{"formula": "interstitially dissolved oxygen at the asymmetric 70° boundary between (10 -6 -4 1) and (8 -6 -2 -9) facing planes in hcp ruthenium", "case": "137 sites prescreened with a machine-learned potential, this one at rank 3 from the most stable, 0.99 solute atoms per square nanometre", "xc": "PBEsol + Landauer transport", "remark": "the same calculation in r2SCAN missed its lab check on pure metals' clean boundaries", "RA_doped − RA_clean [fΩ m²]": 0.007, "specific resistance [fΩ m²]": 0.770, "average electron reflection coefficient, incident from the (10 -6 -4 1) grain [%]": 51.8, "average electron reflection coefficient, incident from the (8 -6 -2 -9) grain [%]": 57.7, "ballistic Landauer conductance per unit area [×10¹⁵ S/m²]": 0.7109}
{"formula": "interstitial N at the asymmetric 52.2° grain boundary (3 -4 0)/(2 -11 10) (Σ75) in fcc Cu", "case": "site ranked 47 of 90 from the most stable by a learned potential, 1.04 solute atoms per nm²", "xc": "LAK + Landauer transport", "remark": "the same calculation in r2SCAN missed its lab check on pure metals' clean boundaries; may depend on the cell's size", "RA_doped − RA_clean [fΩ m²]": 0.122, "specific resistance [fΩ m²]": 0.324, "R̄ [%]": 27.4, "ballistic Landauer conductance per unit area [×10¹⁵ S/m²]": 0.8467}